[DFT (PBEsol)] Sc2Ge2Se5 (Cm): calculated maximum gap around the Fermi energy = 0.724 eV, calculated occupied-unoccupied gap = 0.724 eV
[r2SCAN meta-GGA] hexagonal Sr₃BSbO₃ (P6₃/mmc, No. 194), Sn-for-Sb substitution, 1 out of 6: calculated maximum gap around the Fermi energy = 1.809 eV, calculated occupied-unoccupied gap = 0.000 eV
[r2SCAN+D3(BJ)] Y2H2BrI3 (P3m1), neutral Li interstitial, 32-atom cell: calculated maximum gap around the Fermi energy = 3.318 eV, calculated occupied-unoccupied gap = 0.000 eV
[RS-DDH] rhombohedral lithium hexafluoroplumbate (Li₂PbF₆) (R3, No. 146), neutral F-site vacancy (site 1 of 2), simulation box of 36 atoms (remark: doubtful): calculated maximum gap around the Fermi energy = 3.987 eV